{"formula": "Ir_2 supported on α-cristobalite SiO2(101) with Si-CH3 groups at a coverage of 4.9 nm⁻²", "xc": "r2SCAN+rVV10", "remark": "this method missed its lab check; reactions weren't searched for, so a lower one may exist", "energy difference E(surface bonds broken) − E(lowest intact form) [eV]": -2.25}